First-principles data

Task: estimate the HSE06-D3//r2SCAN+rVV10 result for AlCl3 on hydroxylated wurtzite ZnO(0001) (5.6 bridging OH/nm²) (coverage 0.92 per nm², reacted: split into AlCl2 (on O and Zn) and Cl (on Zn), 1 Al-Cl bond opened) (remark: not checked against measurements; the slab has an unscreened polarization field; counts from the monomer, though the vapour can be largely dimers; other products may be lower).
Answer: reactive adsorption energy from the gas (negative if exothermic) -5.25 eV

Task: estimate the rev-vdW-DF2//r2SCAN+rVV10 result for AlEt3 adsorbed on amorphous SiO2 with 4.1 Si-CH3 per nm² (coverage 0.69 per nm², reacted: split into AlC4H10 (on O) and C2H5 (on Si), 1 Al-C bond opened) (remark: not checked against measurements; one small patch, and a learned potential made the glass; counts from the monomer, though the vapour can be largely dimers; other products may be lower).
Answer: reactive adsorption energy from the gas (negative if exothermic) -1.73 eV

Task: estimate the RPBE-D3//r2SCAN+rVV10 result for SiF$_{4}$ on fluorinated m-HfO$_{2}$(001) (7.6 bridging F/nm²) (coverage 0.95 per nm², reacted: split into SiF3 (on Hf and O) and F (on Hf), 1 Si-F bond opened) (remark: not checked against measurements; one of several forms of this termination; the surface is metastable, as it has a lower form; other products may be lower).
Answer: reactive adsorption energy from the gas (negative if exothermic) -0.92 eV

Q: What does rev-vdW-DF2//r2SCAN+rVV10 give for dicobalt hexacarbonyl tert-butylacetylene adsorbed on hydroxylated monoclinic ZrO2(-111), with 4.5 bridging OH per nm² (coverage 0.75 per nm², reacted: 1 of its O on 1 Zr, 1 of its Co on 1 O, rearranged, and in the adsorbate 1 Co-C bond opened and 1 C-C and 1 Co-C bonds formed, and in the surface 1 Zr-O bond opened) (remark: not checked against measurements; other products may be lower)?
A: The reactive adsorption energy from the gas (negative if exothermic) is -1.11 eV.

Q: What does RPBE-D3//r2SCAN+rVV10 give for SiCl$_{4}$ on an initially clean, non-crystalline InGaZnO$_{4}$ surface (coverage 0.86 per nm², reacted: split into SiCl3 (on O and Zn) and Cl (on Ga), 1 Si-Cl bond opened) (remark: not checked against measurements; one small patch, and a learned potential made the glass; other products may be lower)?
A: The reactive adsorption energy from the gas (negative if exothermic) is -2.60 eV.

Q: What does rev-vdW-DF2//r2SCAN+rVV10 give for hexafluoroacetylacetone (enol) adsorbed on bare α-Al2O3(0001) (coverage 0.73 per nm², reacted: split into C5HO2F6 (on Al) and H (on O), 1 O-H bond opened) (remark: not checked against measurements; other products may be lower)?
A: The reactive adsorption energy from the gas (negative if exothermic) is -2.71 eV.

Task: estimate the RPBE-D3//r2SCAN+rVV10 result for HfCp(NMe2)3 adsorbed on Si(100)-(2×1), with one F on each dimer atom (coverage 0.85 per nm², reacted: split into HfC9H17N2F (with F from the surface, unbound) and C2H6N (on Si), 1 Hf-N bond opened) (remark: not checked against measurements; other products may be lower).
Answer: reactive adsorption energy from the gas (negative if exothermic) -1.48 eV

Task: estimate the r2SCAN+rVV10 result for atomic F adsorbed on H-covered Ru(0001) (1 ML H in fcc sites) (coverage 0.99 per nm², reacted: HF (with H from the surface, unbound)) (remark: not checked against measurements; other products may be lower).
Answer: reactive adsorption energy from the gas (negative if exothermic) -3.34 eV